Simulation summary

* SiSn (Cm), +1.5% biaxial strain in the (001) plane, other dimensions held: GGA-PBEsol theoretical band gap 0.0 eV
* hafnium titanium silicide (HfTiSi2) (P21/m): PBEsol+D3(BJ) theoretical band gap 0.0 eV
* triclinic CaGe2O5, +3% uniaxial strain along [010]: GGA-PBE theoretical band gap 2.3 eV
* Al3NPAs (P3m1), +1.2% uniaxial strain along [0001]: DFT-LDA theoretical band gap 0.0 eV